| formula | space group | theory | remark | highest zone-center phonon frequency [cm⁻¹] |
|---|---|---|---|---|
| ZnCu₂Sc | P4/mmm | HSE06 hybrid DFT | without LO-TO splitting | 210 |
| NbPt | P4/nmm | SevenNet-l3i5 (machine-learned potential) | without LO-TO splitting | 208 |
| Pb₂KRbSb₂ | P3m1 | PET-MAD-S 1.6 (machine-learned potential) | without LO-TO splitting | 144 |
| CaAl2Te4 | P-42m | GGA-PBEsol | without LO-TO splitting | 357 |